We ran r²SCAN on LiSnP (space group P63mc) and found that its B0 is 34 GPa.
We ran r2SCAN+U on cuprous chromite (space group R3̄m) and found that its B0 is 174 GPa. In the lab, CuCrO2 (R-3m) shows a bulk modulus of 156 GPa (delafossite, rhombohedral, powder, high-pressure XRD).
When Sn5Te6 (space group C2/m) is calculated with r2SCAN+rVV10, the B0 is 38 GPa.
We ran r2SCAN+rVV10 on CaZn2As2 (space group P-3m1) and found that its B0 is 68 GPa.